Calculated properties

According to HSE06, RbTeO3 (I4mm, No. 107) has a calculated band gap of 1.15 eV.
At the r2SCAN+rVV10 level, PdSeS (Cc, No. 9) shows a formation energy of -0.31 eV/atom.
At the HSE06 level, PtCs2Te2 (Immm, No. 71) shows a calculated band gap of 1.77 eV.
According to Boltzmann equation in r2SCAN+U, Pd4CuO5 (Cccm, No. 66) (temperature: 300) has a mean width of the phonons, as a share of their frequency, at 300 K by the Boltzmann equation in r2SCAN+U of 0.42 % and a share of the lattice thermal conductivity that is tunnelling between modes at 300 K by the Boltzmann equation in r2SCAN+U of 1.16 %.
According to r2SCAN+U, WSiO4 (I4_1/amd, No. 141) has a net magnetic moment of 0.00 μB/atom.
According to B3LYP, of the electrons alone, at long wavelengths, GeO2 (C2/m, No. 12) has a birefringence of 0.188 and a refractive index of 1.753. In experiments on GeO2 (hexagonal, P3121), the size of the birefringence is 0.04. In experiments on GeO2 (quartz, P3121), the refractive index is 1.735.
At the r²SCAN level, Ta2YO5N (001) (P2_1, No. 4) (remark: may be polar) shows a surface energy of 1.52 J/m2.
At the r2SCAN+rVV10 level, KTe2 (I4/mmm, No. 139) shows a volume of 37.3 Å³/atom.